Simulation summary

One N2 molecule in amorphous SiO₂ (low density) (at one cell's bottleneck, in a ring of 8 Si and 8 O atoms, centred 2.37 Å from the nearest atom of the undisturbed glass, closest contact N to O 2.64 Å) was studied in r²SCAN+rVV10 (remark: not checked against measurements; the glass is a bond-switching model), where its bottleneck energy of the easiest permeation path through the glass, relative to the permeant in vacuum equals 0.48 eV, its diffusion energy barrier ΔE_diff (top of the easiest pathway through the glass, with the lowest-energy site as zero) equals 0.73 eV and its permeation-barrier zero-point correction ΔE_ZPE equals 0.05 eV.
One triplet O2 molecule in amorphous SiBCN with 8% H (modelled as Si28B24N54C8H10) was studied in rev-vdW-DF2 on r²SCAN+rVV10 geometries (remark: not checked against measurements; the glass is a bond-switching model; the search can miss sites where the gas takes an electron or reacts; for the intact gas, which may also react with the glass; may be too low, as a cell with no path isn't counted; in some cells another electronic state may be lower, or the gas reacts beyond the saddle, or counted from a lower form of the glass, or the gas is partly an ion, which semilocal DFT favours, or some of the gas's spin passes to the glass), where its overall permeation barrier along the optimal minimum-energy path (MEP) through the glass, referenced to the isolated gas species (4-cell median) equals 1.15 eV.